initially bare Rh(100), after adsorbing 0.9 Cl per nm², 1.15 nm² cell | rev-vdW-DF2//r2SCAN+rVV10 (remark: r2SCAN+rVV10 missed its lab check on level shifts) | electron work function 5.31 eV | change in surface work function compared with the surface before modification -0.07 eV
AlF(ads) on Ir(100), lateral cell area: 1.19 nm² | rev-vdW-DF2 (remark: lies above a mixture of thinner and denser layers in rev-vdW-DF2) | work function at a coverage of 5.0 per nm² 6.01 eV | average Bader charge per adsorbate at a coverage of 5.0 nm⁻² 1.31 e
adlayer of P(CH₃)₃ on Al/Cu-terminated θ-CuAl₂(101), lateral cell area: 1.41 nm² | rev-vdW-DF2 | work function at a coverage of 0.7 per nm² 3.56 eV | average Bader charge per adsorbate at a coverage of 0.7 nm⁻² -0.03 e | work function at a coverage of 1.4 per nm² 3.00 eV | average Bader charge per adsorbate at a coverage of 1.4 nm⁻² 0.02 e | work function at a coverage of 2.1 per nm² 2.63 eV | average Bader charge per adsorbate at a coverage of 2.1 nm⁻² 0.01 e